First-principles data

Task: estimate the DFT (r2SCAN) result for OsU₃Cs₂O₁₂ in R3̄m.
Answer: principal EFG component Vzz at the Cs site 0.73 ×10²¹ V/m², EFG asymmetry (Cs) 0.07, modulus of the cesium nuclear quadrupole coupling e²Qq/h 0.061 MHz and highest nuclear quadrupole resonance frequency of cesium 0.013 MHz

Task: estimate the DFT (r2SCAN) result for Sc₆SiAs₂S₃ in C2/m.
Answer: ρ × λ (worst axis) 20.5 ×10⁻¹⁶ Ω m²

Task: estimate the DFT (r2SCAN) result for PdCrHf₂ in P4/mmm.
Answer: on-site magnetic moment m_Hf -0.20 μB and on-site magnetic moment m_Cr 1.71 μB

Q: What does DFT (r2SCAN) give for AuTi₄Si₄ in C2/m?
A: The spectral reflectance R(λ) at 450 nm is 43 %, the spectral reflectance R(λ) at 550 nm is 50 %, the spectral reflectance R(λ) at 633 nm is 52 % and the spectral reflectance R(λ) at 650 nm is 52 %.

Q: What does DFT (r2SCAN) give for ThIr3B2 in P6/mmm?
A: The perceptual lightness L* is 79, the a* coordinate in CIELAB color space is -1, the CIELAB yellow-blue coordinate b* is 7 and the C* value in CIELAB color space is 7.

Q: What does r²SCAN+rVV10 give for Bi₂ZnSr₂ in Ibam?
A: The stiffness matrix element C11 is 68.4 GPa, the stiffness matrix element C12 is 22.9 GPa, the stiffness matrix element C13 is 21.6 GPa, the stiffness matrix element C22 is 75.5 GPa, the stiffness matrix element C23 is 16.1 GPa and the stiffness matrix element C33 is 68.7 GPa.

Q: What does DFT (r2SCAN) give for SnPd₄Y₃ in Pm?
A: The 4d orbital population per Y atom (occupied states) is 1.9, the barycentre of the filled part of the Y 4d band referenced to the Fermi energy is -2.42 eV, the 4d orbital population per Pd atom (occupied states) is 9.3, the barycentre of the filled part of the Pd 4d band referenced to the Fermi energy is -3.40 eV, the 5s orbital population per Sn atom (occupied states) is 1.4 and the barycentre of the filled part of the Sn 5s band referenced to the Fermi energy is -7.79 eV.

Task: estimate the DFT (r2SCAN) result for NiFeMn₂ in P4mm.
Answer: volume per atom 13 Å^3/atom

Q: What does DFT (r2SCAN) give for Cu₈Pd₃Y in P3m1?
A: The avg. Bader charge (Y) is 1.71 e, the avg. Bader charge (Pd) is -0.36 e and the avg. Bader charge (Cu) is -0.08 e.

Task: estimate the DFT (r2SCAN) result for Ir₅Nb₄Zr in P4/mmm.
Answer: spectral reflectance R(λ) at 450 nm 61 %, spectral reflectance R(λ) at 550 nm 56 %, spectral reflectance R(λ) at 633 nm 51 % and spectral reflectance R(λ) at 650 nm 50 %

Q: What does DFT (r2SCAN) give for Pt2Cu3Zn8 in C2/m?
A: The 5d orbital population per Pt atom (occupied states) is 9.4, the barycentre of the filled part of the Pt 5d band referenced to the Fermi energy is -3.62 eV, the 3d orbital population per Cu atom (occupied states) is 9.8, the barycentre of the filled part of the Cu 3d band referenced to the Fermi energy is -3.05 eV, the 3d orbital population per Zn atom (occupied states) is 10 and the barycentre of the filled part of the Zn 3d band referenced to the Fermi energy is -7.51 eV.

Q: What does DFT (r2SCAN) give for Hf6C2ON3 in C2/m?
A: The formation energy from the elements is -1.8 eV/atom.